First-principles data

Formula	Symmetry	Case	Functional	Remark	Result
LaRu2GeSi	I4mm	+0.75% biaxial strain parallel to (001)	DFT-PBEsol	-	density of states within about 0.2 eV of the Fermi level 0.452 states/eV per atom; energy relative to the unstrained cell 1.640 meV/atom; mean in-plane stress, positive in tension 2.109 GPa
K2SrCd2Te4	C2/m	-0.8% biaxial strain parallel to (010)	DFT-PBEsol	doubtful	hole mass (harmonic mean over directions) 0.607 m_e
Mg6Pd2AlGa	Pmm2	+1% uniaxial deformation along [010], cell otherwise fixed	DFT-r2SCAN	-	density of states within about 0.2 eV of the Fermi level 0.345 states/eV per atom; uniaxial stress, positive in tension 0.958 GPa
VSe2 (vanadium diselenide)	R3m	at the lattice parameters of TaSe2	HSE06+D3(BJ)	-	calculated band gap 0.00 eV
Sc2AsSb	P4/mmm	-	AM05	-	density of states within about 0.2 eV of the Fermi level 0.149 states/eV per atom; energy relative to the P63/mmc structure 58.18 meV/atom
V3CrAl2C2	P3m1	-	DFT (LDA)	-	density of states within about 0.2 eV of the Fermi level 0.606 states/eV per atom
Mn2Co21B6	Fm-3m	+1.5% biaxial strain parallel to (001)	DFT-PBEsol	-	volume 9.5 Å³/atom
Nb2V2PdIn	Cmm2	-0.8% uniaxial strain along [010]	SevenNet-l3i5 (machine-learned potential)	doubtful: it relaxed to a cell whose proportions differ from the given one's by over 8%	volume 16.7 Å³/atom
CrRhTe	Cmcm	at 4 GPa	PBEsol+DMFT	-	largest lasting moment of a d shell in the paramagnet 0.384 μB; largest instantaneous moment of a d shell 2.142 μB; mass enhancement of the quasiparticles 1.371
SiCl4 (silicon tetrachloride)	I-43m	at p = 1.5 GPa	DFT (LDA)	-	volume 25.7 Å³/atom
Hf3Ti2Se9Te	P3m1	-4.5% uniaxial deformation along [11-20], cell otherwise fixed	rev-vdW-DF2	-	energy relative to the unstrained cell 18.01 meV/atom; uniaxial stress, positive in tension -5.402 GPa
BaPbHgO2Cl2	Cm	-	DFT-PBEsol	-	static permittivity 16.8
K6ZnCdH10	I-42m	+1% biaxial strain parallel to (001)	DFT-r2SCAN	-	strain normal to the (001) plane -0.670 %
Ru2Nb2C3	C2/m	+1% biaxial strain parallel to (010)	DFT-r2SCAN	-	calculated band gap 0.00 eV
PdAu3Sn6	P3m1	-0.8% biaxial strain parallel to (0001)	SevenNet-0 (machine-learned potential)	-	volume 24.4 Å³/atom
HfMn2Sb2	I4/mmm	-	PBEsol+DMFT	-	largest lasting moment of a d shell in the paramagnet 3.440 μB; largest instantaneous moment of a d shell 3.599 μB
Na2SiMoN4	I-4	at the lattice parameters of Na2GeMoN4	DD-RSH-CAM	-	calculated smallest direct gap 4.362 eV
Y4Ir7Pb6	Im-3m	under uniaxial strain of +0.5% in the [001] direction	DFT-HSE06	-	calculated band gap 0.00 eV
YNiCuZn	R3m	under uniaxial strain of +2% in the [11-20] direction	CHGNet 0.3.0 (machine-learned potential)	-	energy relative to the unstrained cell 1.271 meV/atom; uniaxial stress, positive in tension 1.256 GPa
Fe2Rh5Pt	I4/mmm	+3% biaxial strain parallel to (001)	PBEsol+DMFT	-	largest lasting moment of a d shell in the paramagnet 2.724 μB; largest instantaneous moment of a d shell 2.938 μB
Ca2RuIrO6	C2/m	-	r2SCAN+SOC	-	net moment 0.22 μB/atom
F (fluorine)	Cmce	-	HSE06+D3	-	calculated smallest direct gap 6.444 eV
cubic perovskite barium bismuthate	-	at p = 6 GPa	HSE12	-	calculated band gap 0.00 eV
SiO2 (silica)	P21/c	-	optB86b-vdW	-	hole mass (harmonic mean over directions) 3.374 m_e
ZrPtS4	P2/m	-	rVV10	-	calculated smallest direct gap 0.830 eV
fcc argon	Fm-3m	at p = 1.5 GPa	rVV10	-	volume 28.9 Å³/atom
PbBeSSe	Cm	-	DFT-PBEsol	-	density 5.780 g/cm³; mean distance to the nearest neighbour 2.293 Å; lattice constant a 15.13 Å; lattice constant b 3.705 Å; lattice constant c 7.160 Å; β of the conventional cell 110.5 °
TaTi2SiC4	P3m1	-4.5% biaxial strain parallel to (10-10)	DFT-HSE06	-	volume 12.0 Å³/atom
VFeRhPt	Pmmm	at p = 6 GPa	DFT-PBEsol	doubtful	longest distance from V to its first shell of neighbours 2.647 Å; change in volume -2.349 %
TaTi3P4	C2	-	DFT-r2SCAN	-	volume 15.6 Å³/atom
Ga3Al3P4Sb2	P3m1	-	PET-OMAD-S (machine-learned potential)	-	energy of formation -0.28 eV/atom
langasite-type Sr3Fe3Si2NbO14	-	up-up-down magnetic order	DFT-PBEsol	-	net moment 0.22 μB/atom